[HSEsol] tetragonal MnCo2Al in P4/mmm, neutral Al vacancy, 32-atom supercell: density of states within about 0.4 eV of the Fermi level = 0.411 states/eV per atom, spin polarisation near the Fermi level = -27.61 %, net spin moment of the cell = 48.8 μB, largest spin moment on one atom = 3.639 μB
[r²SCAN+rVV10] TaMo3S3Se5 in P3m1: density of states within about 0.4 eV of the Fermi level = 0.222 states/eV per atom